r²SCAN gives the nearest metal to an H on metal at an O vacancy holding one H (charge -1; with two electrons trapped on metals) in low-density a-InGaZnO4 (ρ = 5.24 g/cm³) (remark: such values missed their lab check; a learned potential made the glass; some sites may ionize in a larger cell; most sites are probably less stable than at charge +1) a mean abs(C_Q) of ⁶⁷Zn for 12 sites with Zn as that atom of 25.7 MHz, a ⁶⁷Zn NMR quadrupolar coupling magnitude abs(C_Q), lowest of 12 Zn sites of 13.3 MHz, a largest absolute ⁶⁷Zn quadrupole coupling constant C_Q among 12 sites occupied by Zn of 51.8 MHz, a 1σ spread in the magnitude of C_Q(⁶⁷Zn) across 12 Zn sites of 11.4 MHz, a mean magnitude of the nuclear quadrupole coupling constant C_Q of ⁶⁷Zn over the 3 sites bonded to 2 O and 1 H of 30.7 MHz and a mean magnitude of the nuclear quadrupole coupling constant C_Q of ⁶⁷Zn over the 9 sites bonded to 3 O and 1 H of 24.0 MHz.
r²SCAN predicts that a metal with a share of the trapped electrons at an O vacancy (charge 0) in a-InZnO (In:Zn = 1:2) (remark: such values missed their lab check; a learned potential made the glass; some sites may ionize in a larger cell; some sites aren't minima in HSE06; some sites include a lasting rearrangement of the glass) has a mean abs(C_Q) of ⁶⁷Zn for 23 sites with Zn as that atom of 24.0 MHz, a ⁶⁷Zn NMR quadrupolar coupling magnitude abs(C_Q), lowest of 23 Zn sites of 6.2 MHz, a largest absolute ⁶⁷Zn quadrupole coupling constant C_Q among 23 sites occupied by Zn of 54.8 MHz, a 1σ spread in the magnitude of C_Q(⁶⁷Zn) across 23 Zn sites of 14.1 MHz, a size of the quadrupole coupling C_Q of ⁶⁷Zn, mean over the 3 sites where it's bonded to 2 O of 41.2 MHz and a size of the quadrupole coupling C_Q of ⁶⁷Zn, mean over the 19 sites where it's bonded to 3 O of 20.8 MHz.